DFT results

Crystal & Symmetry & System & Method & Remark & Result \\
\hline
sulvanite-type Cu3VSe4 & - & Br-on-Se substitution (Br_Se) & r2SCAN with HSE06 band edges & - & emission linewidth at 300 K for electron capture by the +1 charge state 0.19 eV \\
BaMg3TiN4 & Cm & Mg on Ba's site & r2SCAN with HSE06 band edges & - & PL band width W(300 K) for hole capture by the -1 state 0.51 eV \\
AlSnSbO6 & P-31c & N on O's site & r2SCAN with HSE06 band edges & further charges may be stable & PL band width W(300 K) for hole capture by the -1 state 0.65 eV \\
Ca4Al2Si2O11 & C2 & P-on-Si substitution (P_Si) & r2SCAN with HSE06 band edges & - & PL band width W(300 K) for hole capture by the -3 state 0.77 eV \\
Lu(SeO3)F & P2_1/m & Cl-on-O substitution (Cl_O), Wyckoff position 2e at (0.08, 0.25, 0.47) & r2SCAN with HSE06 band edges & - & emission linewidth at 300 K for electron capture by the +1 charge state 0.81 eV \\
ordered Mg0.5Zn0.5Se & Pna2_1 & vacancy on the Zn sublattice (V_Zn) & r2SCAN+rVV10 with HSE06 band edges & further charges may be stable & emission linewidth at 300 K for electron capture by the -1 charge state 0.38 eV \\
ScTaO4 (scandium tantalum oxide) & Pnc2 & Ti-on-Ta substitution (Ti_Ta) & r2SCAN with HSE06 band edges & - & emission linewidth at 300 K for electron capture by the 0 charge state 0.69 eV \\
β-Ca2SiO4 & P2_1/c & vacancy on the O sublattice (V_O), Wyckoff position 4e at (0.15, 0.17, 0.14) & r2SCAN with HSE06 band edges & - & PL band width W(300 K) for hole capture by the -1 state 0.68 eV \\
B-Ta2O5 & - & vanadium-on-Ta substitution & r2SCAN with HSE06 band edges & further charges may be stable & PL band width W(300 K) for hole capture by the -1 state 0.62 eV \\
PbAs2O6 & P-31m & Mn-on-As substitution (Mn_As) & r2SCAN with HSE06 band edges & further charges may be stable & PL band width W(300 K) for hole capture by the -2 state 0.72 eV \\
CdGaON & Pca2_1 & Co-on-Ga substitution (Co_Ga) & r2SCAN with HSE06 band edges & - & PL band width W(300 K) for hole capture by the 0 state 0.37 eV \\
Zn4B6O13 & I-43m & Zn vacancy & r2SCAN with HSE06 band edges & - & emission linewidth at 300 K for electron capture by the -1 charge state 0.96 eV \\
α-Si3N4 & P31c & B-on-Si substitution (B_Si), Wyckoff site 6c, atomic coordinates 0.09, 0.83, 0.29 & r2SCAN with HSE06 band edges & - & emission linewidth at 300 K for electron capture by the 0 charge state 0.65 eV \\
ZnIn2TeSe3 & P1 & Ni on Zn's site & r2SCAN+rVV10 with HSE06 band edges & - & PL band width W(300 K) for hole capture by the -1 state 0.24 eV \\
Rb2(OH)Br & P2_1/m & F-on-O substitution (F_O) & r2SCAN+rVV10 with HSE06 band edges & - & PL band width W(300 K) for hole capture by the -1 state 0.63 eV \\
Li2O2 & P-62m & interstitial H & r2SCAN with HSE06 band edges & further charges may be stable & emission linewidth at 300 K for electron capture by the 0 charge state 0.96 eV \\
orthorhombic Cu2ZnSiS4 & - & P-on-Si substitution (P_Si) & r2SCAN with HSE06 band edges & - & PL band width W(300 K) for hole capture by the 0 state 0.40 eV \\
Mg2GeO4 & Fd-3m & Li-on-Mg substitution (Li_Mg) & r2SCAN with HSE06 band edges & further charges may be stable & emission linewidth at 300 K for electron capture by the 0 charge state 0.72 eV \\
Ba4Nb2O9 & P63/m & O vacancy, site 12i at 0.11 0.36 0.61 & r2SCAN with HSE06 band edges & further charges may be stable & PL band width W(300 K) for hole capture by the 0 state 0.58 eV \\
Al2CS & I-42d & vacancy on the S sublattice (V_S) & r2SCAN with HSE06 band edges & further charges may be stable & PL band width W(300 K) for hole capture by the +1 state 0.47 eV \\
Ag2SnGeS4 & Pmn2_1 & antisite Ag on the Sn sublattice (Ag_Sn) & r2SCAN with HSE06 band edges & - & PL band width W(300 K) for hole capture by the -3 state 0.35 eV \\
CdBeSe2 (cadmium beryllium selenide) & Pna2_1 & Be self-interstitial (Be_i) & r2SCAN with HSE06 band edges & further charges may be stable & PL band width W(300 K) for hole capture by the +1 state 0.47 eV \\
BaBe2Si2O7 & Pmn21 & Al on Si's site & r2SCAN with HSE06 band edges & - & emission linewidth at 300 K for electron capture by the 0 charge state 0.78 eV \\
CaAlO(BO3) & Ccc2 & Si-on-B substitution (Si_B) & r2SCAN with HSE06 band edges & further charges may be stable & PL band width W(300 K) for hole capture by the -1 state 0.79 eV \\